r²SCAN ΔSCF on r²SCAN+rVV10 geometries gives an F atom (bonded to C, and to Hf of the surface; F-C 1.48 Å, F-surface Hf 2.35 Å) of intact adsorbed hexafluorobutadiene on clean (001)-oriented monoclinic HfO2 surface (coverage 0.95 per nm²) (remark: not checked against measurements; the surface is metastable, as it has a lower form; at best metastable, as a reacted form is lower; a bond of the surface opens) a F 1s XPS chemical shift with respect to the F atom of gas-phase C4F6 that is bound to C and lies 1.31 Å from its non-hydrogen neighbour of -2.34 eV, an initial-state part of the F 1s shift (relative to F bonded to C in gaseous C4F6, 1.31 Å from its heavy neighbour) of -0.40 eV and a final-state (screening) part of the F 1s shift (relative to F bonded to C in gaseous C4F6, 1.31 Å from its heavy neighbour) of -1.94 eV.

DFT (r2SCAN) predicts that the Ca–C complex (Ca_{Zr}–C_{O}) in monoclinic ZrO2 (space group P2_1/c) (charge +4, at a 3-fold site of O, C1 symmetry) has a ⟨d(C–O)⟩ over 3 O neighbors of the defect C of 1.280 Å and a net integrated spin magnetization of 0 μB.

HISS predicts that the Cl_O defect in a-In-Ga-Zn-O with a cation ratio of In:Ga:Zn = 4:2:3 (at an O site originally bonded to In at 2.05 Å, In at 2.10 Å, In at 2.11 Å) (remark: a learned potential made the glass; not checked against measurements; one site in one model; one of its charges may have a lower form; includes a lasting rearrangement of the glass) has a (+1/−1) defect level below the bottom of the conduction band of -0.71 eV.

rev-vdW-DF2 gives adsorbed S on the (100) surface of ferromagnetic Ni (1.8 S atoms/nm², most stable site) (remark: this method missed its lab check on pure metals) a reaction energy for H2S(g) → S(ads) + H2(g) (negative if exothermic) of -2.81 eV.

LC-ωPBE-D3(BJ)/SMD//B3LYP-D4 predicts that Ge–Si bond cleavage in GeH2(SiH3)-SiH3 (a cluster model of SiGe) by HF2⁻ in aqueous solution (1 further explicit water, etchant at 1 mol/L, direct path with no adduct) (remark: this method missed its lab check; with so few waters the separated reactants lie too high, so the etchant seems too reactive) has a Gibbs free energy of the reactant complex relative to the separated reactants at 25 °C of 34.5 kJ mol⁻¹, a Gibbs energy of the transition state relative to the separated reactants (Si-F forms, Ge-F forms, Ge-Si breaks and H transfer, 25 °C) of 169.6 kJ/mol and a ΔG(separated reactants → product complex) at 25 °C of 34.7 kJ mol⁻¹.

DFT (r2SCAN) gives one impact of a neutral 50 eV Ar atom on clean (111) surface of copper (incident along the normal, aimed at a point 0.1 Å from the highest Cu atom, on a line that passes 0.10 Å from Cu at the top and 1.36 Å from Cu 2.1 Å below the top, slab at 0 K) (remark: not checked against measurements; a longer run might end differently; one trajectory, not a mean; too near zero to tell its sign) a ΔE from the pre-impact slab and free projectile to the relaxed slab and everything that left it, at rest of 0.09 eV.

ωB97M-V//r²SCAN+rVV10 predicts that Ta(NMe2)5 adsorbed on bare GaN(10-10) (coverage 0.55 per nm², reacted: split into TaC8H24N4 (on Ga and N) and C2H6N (on Ga), 1 Ta-N bond opened) (remark: not checked against measurements; other products may be lower) has a ΔE_ads, reactive, from the gas phase (exothermic < 0) of -2.99 eV.

DFT (r2SCAN) predicts that Cu migration by the interstitial mechanism in Pd2Si (space group P-62m) (remark: not checked against measurements; the whole cell distorts, so it may depend on the cell's size; a lower path may be missing) has an E_m in the (001) plane of 1.87 eV, a migration barrier in all three dimensions of 2.99 eV and a solution energy at the highest saddle point, relative to bulk Cu of 2.17 eV.

DFT (r2SCAN) gives a Zn atom (neighbours O at 1.85, 1.88 and 1.89 Å; nearest metal Zn at 2.88 Å; 2.35 Å from the defect) at an O vacancy (charge +2; the missing O was bonded to 1 In and 2 Zn; nearest metals In at 2.1 Å, Zn at 2.3 Å, Zn at 2.4 Å, Zn at 3.1 Å and Zn at 3.1 Å) in amorphous In-Zn oxide (In:Zn = 1:5) (remark: not checked against measurements; a learned potential made the glass; without the cell's charged background, about 0.2 eV higher per unit of positive charge; with the core hole its sign may differ) an initial-state zinc 1s core-electron binding energy minus its mean value in the film without defects of 0.67 eV and a defect-induced initial-state shift in the Zn 1s binding energy of the same atom of 1.08 eV.

ωB97X-D3(BJ) gives the transition state of the gas-phase protolysis SiH(CH3)3 + CH3SH → SiH(CH3)2(SCH3) + CH4 (singlet path) a length of the Si-C bond being cleaved of 2.17 Å, a Mayer bond order of the scissile silicon–carbon bond of 0.60, a length of the H-S bond being cleaved of 1.75 Å, a Mayer bond order of the scissile hydrogen–sulfur bond of 0.39, a r_Si–S (forming bond) of 2.59 Å and a Si–S Mayer bond order (forming bond) of 0.49.

harmonic transition-state theory on RPBE//rev-vdW-DF2 gives the reaction Ru(C6H6)(chd)* → Ru(chd)* + C6H6* on Ru(10-11) (chd: 1,3-cyclohexadiene) (remark: an adsorbate's ring lies on the surface, and has nearly left its metal; the path may rise further; only an estimate, as no saddle converged; further bonds break past the saddle) a log10(k_rev/s⁻¹) at 300 °C, per site at unit coverages of -14.1.

DFT (r2SCAN) gives P on the Si site (P_{Si}) in hafnon (HfSiO4) (charge -1) (remark: such values missed their lab check; the frozen core may make Si's shifts 10 to 20% too large) an initial-state Si 2p core-level shift ΔE_B with respect to the perfect crystal for the atom at 2.9 Å from the defect centre of -0.28 eV.

DFT (r2SCAN) predicts that an O atom (bonded to 2 In and 1 Zn; 3.70 Å from the defect) at interstitial H (charge -1; as H on metal; nearest metals Zn at 1.7 Å, In at 2.0 Å, Ga at 3.0 Å, In at 3.3 Å and Zn at 3.4 Å) in a-InGaZnO (In:Ga:Zn = 3:2:1) (remark: not checked against measurements; a learned potential made the glass; usually not the lowest form at this charge; includes a lasting rearrangement of the glass; without the cell's charged background, about 0.2 eV higher per unit of positive charge; with the core hole its sign may differ) has an initial-state oxygen 1s core-electron binding energy minus its mean value in the film without defects of -0.62 eV and a defect-induced initial-state shift in the O 1s binding energy of the same atom of 0.08 eV.

DFT (r2SCAN) predicts that RuSi (space group Pm-3m) (in tension along [221], other stresses relaxed) (remark: past the first instability in r2SCAN) has an elastic strain energy per atom under a tensile strain of 22.5% of 268.4 meV atom⁻¹, an elastic strain energy per atom under a tensile strain of 25% of 307.3 meV atom⁻¹, an elastic strain energy per atom under a tensile strain of 27.5% of 345.4 meV atom⁻¹ and an elastic strain energy per atom under a tensile strain of 30% of 382.5 meV atom⁻¹.

RPBE//rev-vdW-DF2 gives the reaction Hf(N(CH3)2)3(NH2)* → Hf(N(CH3)2)3(NH)* + H* on Hf/N-terminated HfN(100) (remark: this method puts whole depositions too far uphill) an energy of reaction with all species adsorbed separately of -0.69 eV.

HSE06 on r²SCAN geometries predicts that an O atom (bonded to 3 In and 1 Zn; 2.43 Å from the defect) at interstitial H (charge -1; as a hydroxyl; nearest metals In at 2.3 Å, Zn at 2.4 Å, In at 2.5 Å, In at 2.7 Å and In at 2.9 Å) in a-InGaZnO (In:Ga:Zn = 10:1:1) (remark: such values missed their lab check; a learned potential made the glass; it may ionize in a larger cell; metals trap two of the electrons, and in HSE06 such forms are almost never as stable as charge +1; includes a lasting rearrangement of the glass) has a ¹⁷O quadrupolar coupling constant C_Q of 3.24 MHz.

DFT (r2SCAN) predicts that sphalerite-structure ZnS:Mg (25 at.% of cations) (stress-free, one quasi-random Zn36Mg12S48 cell) (remark: not checked against measurements) has a relative energy with respect to the wurtzite phase of 0.5 meV per formula unit.

rev-vdW-DF2 predicts that SiHI2(ads) on (Ni,Si)-terminated NiSi(111) with CO(ads) already present at 8.6 nm⁻² (1.16 nm² cell) (remark: the layer rearranges into a higher form than its reference, and a lower one may exist) has an adsorbate net charge from Bader charge analysis of 0.07 e, an adsorbate-induced work function change of -0.07 eV and an ω_max of the adsorbate (harmonic) of 2146 cm⁻¹.

PBEsol ΔSCF on r²SCAN+rVV10 geometries predicts that a Mo atom (in Cl3Mo; bonded to 3 Cl, and to 2 O of the surface) of the adsorbed product of the step O-H* + O-MoCl4* → (O)2MoCl3* + HCl (earlier: MoCl5 binds at O-H and loses Cl as HCl) on OH-terminated amorphous SiO2 (4.1 OH nm⁻²) (coverage 0.69 per nm²) (remark: its lab check passed, but had no case like this; one small patch, and a learned potential made the glass; the surface is metastable, as it has a lower form; its calibration, in a metal, may not carry over; the product may have lower forms; less sure, as electrons probably drifted into a level that the hole pulls down; about the mean of a spin-split line; functionals disagree widely; less sure for a transition metal in a compound) has a Mo 3d5/2 binding energy (referenced to the vacuum level of the adsorbate-free surface, calibrated to one measured line) of 238.13 eV.

ωB97M-V//r²SCAN+rVV10 gives the reaction Y* + 3 F* + 2 Hhfac(g) → YF(hfac)2(g) + 2 HF(g) at the added Y atom (originally bonded to 6 F) on (010) YF3 with one additional YF3 unit (1.66 nm² cell) (remark: r2SCAN+rVV10 missed its lab check on which materials etch) an overall reaction energy, normalized per atom removed of 1.94 eV.

optB86b-vdW on r²SCAN geometries gives vacancy-mediated Ag diffusion in Ti2AlN (space group P6_3/mmc) (on Al's site, paired with a vacancy of Al) (remark: the same calculation in r2SCAN missed its lab check) a diffusion activation energy at constant vacancy concentration of 0.76 eV.

DFT-PBEsol gives perovskite SrHfO3 with 1 Ce for Hf in 8 formula units (stress-free, space group P-1, pseudocubic axes a ≤ b ≤ c) (remark: not checked against measurements) a unit-cell dimension a of 4.092 Å, a b of 4.099 Å, a cell length c of 4.101 Å, a formula-unit volume of 68.77 Å^3, a mean angle subtended at a shared anion by adjacent octahedral cations of 154.7 deg and a maximum deviation of the cell angles from 90° of 0.5 deg.

HISS gives zinc interstitial near the heterointerface of an amorphous HfO2 film on amorphous In3GaZn2O8 (2.7 Å into the amorphous In3GaZn2O8 from interface 2, bonded to 4 O at charge +2, Fermi level at the VBM of amorphous In3GaZn2O8, against hcp Zn) (remark: one site in one model; a hybrid's energy for a metal is a doubtful reference; not checked against measurements) a formation energy, charge state +2 of -6.07 eV.

binary-encounter-Bethe (BEB) theory on G0W0 levels//ωB97X-D3(BJ) predicts that gaseous In(SiH3)3 (name: tris(silyl)indium) (remark: this method missed its lab check) has a peak electron-impact TICS of 19.2 Å².